formula; symmetry; system; method; work function [eV]
IrSc2Mg; P4/mmm; (110) surface plane, 13.2 Å film; TM; 3.60
AlZn3Ca; I4mm; (100) surface plane, 6.2 Å film; DFT (LDA); 3.91